{"compound": "YInS2", "space_group": "R-3m", "method": "HSE06 hybrid DFT", "calculated smallest direct band-gap energy Eg,dir [eV]": 2.62}